1. MgPd8Sb2 in Immm: r2SCAN Pd 4d projected DOS at the Fermi level (states/eV per Pd atom) 0.20, Sb 5s projected DOS at the Fermi level (states/eV per Sb atom) 0.053, Sb 5p projected DOS at the Fermi level (states/eV per Sb atom) 0.37
2. La4NSe2S in P2/m: r²SCAN+rVV10 La 5d projected DOS at the Fermi level (states/eV per La atom) 0.66, La 4f projected DOS at the Fermi level (states/eV per La atom) 0.13, N 2p projected DOS at the Fermi level (states/eV per N atom) 0.055, Se 4p projected DOS at the Fermi level (states/eV per Se atom) 0.066, S 3p projected DOS at the Fermi level (states/eV per S atom) 0.056
3. AgAu3Al in P21/c: r2SCAN Ag 4d projected DOS at the Fermi level (states/eV per Ag atom) 0.052, Au 5d projected DOS at the Fermi level (states/eV per Au atom) 0.075, Al 3p projected DOS at the Fermi level (states/eV per Al atom) 0.37
4. Ba2AgBiO6 in Fm-3m: r2SCAN Ag 4d projected DOS at the Fermi level (states/eV per Ag atom) 0.78, Ba 5d projected DOS at the Fermi level (states/eV per Ba atom) 0.004, Bi 6s projected DOS at the Fermi level (states/eV per Bi atom) 0.014, Bi 6p projected DOS at the Fermi level (states/eV per Bi atom) 0.084, O 2p projected DOS at the Fermi level (states/eV per O atom) 0.25